SrRuIrSe6 in P312 was studied in BLYP (remark: doubtful: it relaxed to a cell whose proportions differ from the given one's by over 8%), where its atomic volume equals 26.2 Å^3/atom. Within PET-OMAD-S (machine-learned potential), InAl5As3P3 in P3m1 (-2% (0001) biaxial strain) is found to have an atomic volume of 21.8 Å^3/atom. Sn2O3 (tin sesquioxide) in R-3 was studied in DFT (LDA) (remark: doubtful: it relaxed to a cell whose proportions differ from the given one's by over 8%), where its atomic volume equals 16.1 Å^3/atom. Mn4Rh4Bi3Sb in P-43m was studied in r²SCAN+rVV10, where its atomic volume equals 19.8 Å^3/atom.